First-principles data

r2SCAN ΔSCF run on amorphous InGaZnO4, In atom (with a share of the trapped electrons; neighbours O at 2.06, 2.22, 2.23, 2.29 and 2.53 Å; nearest metal In at 2.82 Å; 2.01 Å from the defect) at an O vacancy (charge 0; the missing O was bonded to 3 In and 1 Ga; nearest metals In at 1.9 Å, In at 2.0 Å, In at 2.5 Å, Ga at 2.5 Å and Ga at 2.9 Å) (remark: not checked against measurements; a learned potential made the glass) finished: In 3d chemical shift in binding energy, referenced to the average of all In sites in the defect-free film = -0.07 eV
r²SCAN run on copper [Fm-3m, no. 225], Ir on a lattice site (Ir(Cu)) finished: net Bader charge of iridium = -0.66 e, local magnetic moment on Ir = 0.0 μ_B, defect relaxation volume = 3.9 Å^3, shortest Ir-Cu interatomic distance = 2.56 Å
HSE06-D3//r2SCAN+rVV10 run on AlMe2Cl adsorbed on α-cristobalite SiO2(101) with 4.9 OCH3 per nm², non-dissociative adsorption, θ = 0.61 nm⁻² (remark: not checked against measurements; distant slab atoms move, so it may depend on the cell's size; at best metastable, as a reacted form is lower in r2SCAN+rVV10) finished: adsorption energy relative to half a free dimethylaluminium chloride molecule, [AlMe2Cl]2 = -0.49 eV
r2SCAN+rVV10 run on K single atom + V_Se(top) + V_Se(bottom), nearest pair, in free-standing 1T-PtSe2 monolayer (remark: not checked against measurements) finished: energy barrier for passing through the monolayer from the landing site = 2.54 eV
r2SCAN+rVV10 run on freestanding Hf0.5Zr0.5O2 membrane with (-111) faces and 6 cation layers, derived from the monoclinic P21/c polymorph, Hf and Zr in alternate planes, bare, doped with 1 Ge for Hf per 44 Å² cell, dopants in the second cation layer (remark: not checked against measurements; the k-mesh can miss a band edge) finished: ionization energy of the surface near the dopants = 6.74 eV, VBM depth below the far-side vacuum level = 6.84 eV, electron affinity χ on the dopant side = 2.80 eV, depth of the conduction band minimum below the vacuum level of the far face = 2.90 eV, theoretical energy gap (counting any surface states) = 3.93 eV
B3LYP-D4/C-PCM run on intermediate in the aqueous cleavage of the In-O bond of In(OH)2(H2O)-OIn(OH)2(H2O) (a cluster model of In2O3) by acetic acid, 3 further explicit waters, etchant at 1 mol/L, a path on which the metal first binds the new group; at this point: with the bond whole and a new group other than water on the metal finished: interatomic distance r(In-O) for the bond to the departing group = 2.146 Å
optB88-vdW//r2SCAN+rVV10 run on amorphous Al2O3 with 7.2 OH per nm², reaction O-[C3H9Si]* + MoO2Cl2 → O-MoO2Cl* + [C3H9Si]Cl at a full inhibitor layer of hexamethyldisilazane (bound by SiMe3(NHSiMe3) + H* → SiC3H9* + SiC3H11N; 2.7 per nm²), less one molecule per cell,, 1.11 nm² cell (remark: not checked against measurements; one patch of a glass that a learned potential made; the slab has a lower form) finished: ΔETS (vs. separated reactants) = 0.09 eV, activation energy from the adsorbed state = 1.29 eV, reaction energy before product desorption, relative to the separated reactants = -0.81 eV, net reaction energy with reactants and products at infinite separation = -0.15 eV
ωB97X-D3(BJ) run on gaseous MoF2Cl3, name: trichlorodifluoromolybdenum finished: maximum Cl-Mo-F angle = 113 °, F–Mo–F interatomic angle = 133 °
RPBE run on Si-terminated fluorite NiSi2(111) / 7 atomic planes of N-terminated rock-salt TaN(111) / Si-terminated fluorite NiSi2(111) junction, stacking sequence from the bottom, 3:4:3 surface-cell match, coherency strain at most 3%, relative azimuthal rotation of close-packed rows between neighbours 30° then 30°, untwinned leads of identical orientation (remark: the same calculation in r2SCAN missed its lab check; an idealized interface) finished: Wa, TaN/overlying NiSi2 interface = 0.46 J m⁻²
PBE0-D3(BJ)//ωB97X-D3(BJ) run on the gas-phase dissociation HfCl3(OEt) → HfCl3 + OEt (remark: not checked against measurements; a structure keeps a stray imaginary mode) finished: bond strength (BDE, 0 K) = 5.18 eV
detailed balance with unit sticking on rev-vdW-DF2 run on SiFI3 adsorbed on Si-terminated TaSi2(10-12) (remark: this method missed its lab check on binding energies) finished: log10 of the desorption rate constant in s⁻¹ at 200 °C = 11.0, log10 of the desorption rate constant in s⁻¹ at 300 °C = 12.0, log10 of the desorption rate constant in s⁻¹ at 400 °C = 12.7
r²SCAN run on hafnium(IV) silicate [I4_1/amd, no. 141], Si-on-Hf antisite (Si(Hf)), q = -2 (remark: such values missed their lab check) finished: initial-state O 1s core-level binding-energy shift relative to the perfect crystal (single atom 1.9 Å from the defect center, lower value of the 2 inequivalent sites at that distance) = -0.43 eV, initial-state O 1s core-level binding energy shift relative to the pristine crystal for an atom 1.9 Å from the defect center (higher value of 2 inequivalent site types at that distance) = -0.31 eV, initial-state shift in O 1s core-electron binding energy (ΔCEBE) from its perfect-crystal value, for a single atom 2.1 Å from the defect center = -0.57 eV, initial-state shift in O 1s core-electron binding energy (ΔCEBE) from its perfect-crystal value, for a single atom 2.4 Å from the defect center = -1.11 eV, initial-state shift in O 1s core-electron binding energy (ΔCEBE) from its perfect-crystal value, for a single atom 2.5 Å from the defect center = -1.67 eV, initial-state O 1s core-level binding-energy shift relative to the perfect crystal (single atom 2.6 Å from the defect center, lower value of the 2 inequivalent sites at that distance) = -1.80 eV
r2SCAN+rVV10//rev-vdW-DF2 run on adsorbed MoO(OH) on Si-terminated tetragonal MoSi2(112) (remark: the same calculation in rev-vdW-DF2 missed its lab check; some starts fell apart, so it may be short-lived) finished: formation energy (reference species: Mo(s), H2O(g), H2(g)) = -1.88 eV
RPBE//rev-vdW-DF2 run on dissociative splitting of H2(ads) to 2 H(ads) over Si-terminated Mo3Si (110) (remark: the top lies below the separated reactants or products) finished: transition-state energy relative to the adsorbed reactant = 0.25 eV, energy of the activated complex relative to the reactant in the gas phase = 0.09 eV
transition-state theory on optB88-vdW//r2SCAN+rVV10 run on Ru (0001), bare, p-toluidine adsorbed, 1.01 nm² surface unit cell, gas-phase pressure of 10 Pa (remark: not checked against measurements) finished: log₁₀ of the equilibrium fractional surface coverage of the undissociated molecule at 250 °C, reactions excluded = 0.0
RPBE//rev-vdW-DF2 run on bond-breaking step that turns adsorbed CH3NH into adsorbed CH2NH plus hydrogen adatom on Ni/Si-terminated NiSi(111) (remark: the barrier may be too low, as DFT didn't follow the whole path) finished: transition-state energy relative to the adsorbed reactant = 1.12 eV